First-principles data

Calculations on BiSbAs (Cm, No. 8) with r2SCAN+rVV10 yield a permittivity at 633 nm (ε1) of 0.02 and a permittivity at 633 nm (ε2) of 41.
With r2SCAN meta-GGA, we obtain for Sc2Ni6Al (P-3m1, No. 164) a permittivity at 633 nm (ε1) of -6.8 and a permittivity at 633 nm (ε2) of 23.